First-principles data

With DFT (PBEsol), we obtain for PdLa4PSeS (space group P2/m) a bulk modulus of 77 GPa.
Calculations on a neutral O vacancy (site 1 of 3) in Ta2O5 (space group Pbam) (28-atom cell) with HSE06@PBE yield a theoretical largest energy gap near the Fermi level of 3.486 eV and a theoretical energy gap between occupied and unoccupied states of 1.169 eV. In the lab, undoped Ta2O5 (phase not stated) shows a band gap of 3.9 eV.